Computed values

An O atom (neighbours Ga at 1.88 Å (which has 4 O), Zn at 2.01 Å (4 O), Zn at 2.02 Å (4 O), Zn at 2.14 Å (4 O)) in a-InGaZnO4 (low density, 5.24 g/cc) (melt-quench model no. 8, without defects, 1 eV smearing, energy calibration from the experimental ZnO peak position) was studied in r²SCAN with a full core hole (remark: not checked against measurements; a learned potential made the glass), where its O K-edge absorption cross section at the 1st of 3 peaks equals 1.25 Mb, its O K-edge absorption cross section at the 2nd of 3 peaks equals 1.26 Mb and its absolute height of the 3rd of 3 oxygen K-edge absorption peaks equals 0.42 Mb.